{"formula": "GaN", "case": "Sn–Cd defect pair (Sn_Ga–Cd_Ga), ground-state configuration in each charge state", "xc": "DFT-HSE06", "remark": "a charge isn't stable at this strain; not checked against measurements", "Fermi level above EV at which the stable charge state changes between +1 and 0, with -2% biaxial strain in the (001) plane [eV]": -0.086}